Calculated properties

Compound, System, Theory, Bond distance of the new S-Si bond in the final state [angstrom]
"β-Si3N4(0001) (surface groups per nm²: 6.0 Si-H, 6.0 NH)", "reaction Si-H* + BuSH → Si-SBu* + H2 (BuSH = butanethiol), simulation cell cross-section 1.50 nm²", r2SCAN+rVV10, 2.16